amorphous phase of In-Ga-Zn-O with 2:3:1 cation stoichiometry, O atom (bonded to 3 Ga; 3.36 Å from the defect) at interstitial H (charge +1; as a hydroxyl; nearest metals Ga at 2.3 Å, Ga at 2.5 Å, Ga at 2.5 Å, Ga at 2.9 Å and Zn at 3.0 Å)
functional: LAK on r2SCAN geometries
remark: such values missed their lab check; a learned potential made the glass; includes a lasting rearrangement of the glass
¹⁷O C_Q: 4.01 MHz

amorphous In-Ga oxide (In:Ga = 1:5), O atom (bonded to 1 In and 2 Ga at 1.84 to 2.19 Å), defect-free, quenched sample 8
functional: HSE06 on r2SCAN geometries
remark: such values missed their lab check; a learned potential made the glass
¹⁷O C_Q: 5.72 MHz

a-GaZnO (Ga:Zn = 5:1), O atom (bonded to 3 Ga; 3.01 Å from the defect) at an O vacancy (charge 0; the missing O was bonded to 2 Ga and 1 Zn; nearest metals Ga at 1.6 Å, Ga at 1.6 Å, Zn at 2.3 Å, Ga at 2.9 Å and Ga at 3.2 Å)
functional: DFT (r2SCAN)
remark: such values missed their lab check; a learned potential made the glass
¹⁷O C_Q: 5.45 MHz
quadrupolar asymmetry: 0.42

amorphous Ga-Zn oxide (Ga:Zn = 1:2), O atom (bonded to 4 Zn at 1.93 to 2.26 Å), defect-free, quenched sample 4
functional: DFT (r2SCAN)
remark: such values missed their lab check; a learned potential made the glass
¹⁷O C_Q: 3.85 MHz
quadrupolar asymmetry: 0.35

amorphous phase of In-Ga-Zn-O with 10:1:1 cation stoichiometry, O atom (bonded to 4 In at 2.16 to 2.58 Å), defect-free, quenched sample 6
functional: HSE06 on r2SCAN geometries
remark: such values missed their lab check; a learned potential made the glass
¹⁷O C_Q: 3.67 MHz

amorphous In-Ga-Zn oxide (In:Ga:Zn = 5:1:6), O atom (of a hydroxyl; neighbours In at 2.14 Å (which has 6 O), In at 2.40 Å (5 O); H at 0.988 Å; 0.99 Å from the defect) at an O vacancy holding two H (charge +2; as one H on metal and a hydroxyl; the missing O was bonded to 2 In and 1 Ga; nearest metals Ga at 1.8 Å, In at 2.3 Å, In at 2.4 Å, Zn at 3.4 Å and Zn at 3.7 Å)
functional: DFT (r2SCAN)
remark: such values missed their lab check; a learned potential made the glass; the sign means little, as η is near 1
¹⁷O C_Q: 5.03 MHz
quadrupolar asymmetry: 0.82

amorphous In-Zn oxide (In:Zn = 1:3), O atom (bonded to 1 In and 3 Zn; 3.39 Å from the defect) at an O vacancy (charge 0; the missing O was bonded to 1 In and 3 Zn; nearest metals Zn at 1.6 Å, Zn at 1.8 Å, Zn at 1.8 Å, In at 2.6 Å and Zn at 3.1 Å)
functional: LAK on r2SCAN geometries
remark: such values missed their lab check; a learned potential made the glass
¹⁷O C_Q: -3.51 MHz

amorphous In-Ga oxide (In:Ga = 1:1), O atom (bonded to 3 Ga; 2.00 Å from the defect) at an O vacancy (charge +2; the missing O was bonded to 3 Ga; nearest metals Ga at 2.0 Å, Ga at 2.2 Å, Ga at 2.3 Å, Ga at 3.2 Å and In at 3.5 Å)
functional: LAK on r2SCAN geometries
remark: such values missed their lab check; a learned potential made the glass
¹⁷O C_Q: 4.68 MHz

amorphous In-Ga-Zn oxide (In:Ga:Zn = 3:1:1), O atom (bonded to 1 In, 1 Ga and 1 Zn at 1.85 to 2.21 Å), defect-free, quenched sample 7
functional: HSE06 on r2SCAN geometries
remark: such values missed their lab check; a learned potential made the glass
¹⁷O C_Q: 5.84 MHz

a-InGaO (In:Ga = 3:1), O atom (bonded to 3 In and 1 Ga; 2.23 Å from the defect) at an O vacancy (charge +2; the missing O was bonded to 2 In and 2 Ga; nearest metals Ga at 2.2 Å, Ga at 2.3 Å, In at 2.3 Å, In at 2.4 Å and Ga at 3.6 Å)
functional: HSE06 on r2SCAN geometries
remark: such values missed their lab check; a learned potential made the glass
¹⁷O C_Q: 2.92 MHz

amorphous phase of In-Ga-Zn-O with 1:4:1 cation stoichiometry, O atom (bonded to 3 Ga; 3.71 Å from the defect) at an O vacancy holding one H (charge -1; as H on metal; the missing O was bonded to 1 In, 2 Ga and 1 Zn; nearest metals Zn at 2.1 Å, In at 2.2 Å, Ga at 2.2 Å, Ga at 2.8 Å and Zn at 3.1 Å)
functional: DFT (r2SCAN)
remark: such values missed their lab check; a learned potential made the glass; it may ionize in a larger cell; metals trap two of the electrons, and in HSE06 such forms are almost never as stable as charge +1
¹⁷O C_Q: 2.47 MHz
quadrupolar asymmetry: 0.58

amorphous InGaZnO4 (cooled at 3 K/ps), O atom (bonded to 2 In, 1 Ga and 1 Zn; to 2 In and 1 Ga without the defect; 3.23 Å from the defect) at an O vacancy (charge +2; the missing O was bonded to 2 In and 1 Ga; nearest metals In at 2.0 Å, Ga at 2.1 Å, Ga at 2.5 Å, In at 2.7 Å and Ga at 3.3 Å)
functional: DFT (r2SCAN)
remark: such values missed their lab check; a learned potential made the glass
¹⁷O C_Q: -2.48 MHz
quadrupolar asymmetry: 0.61